LiCuClBr in P3m1, (11-20) surface, 3.9 Å film | GGA-PBE | CBM depth below vacuum: 2.57 eV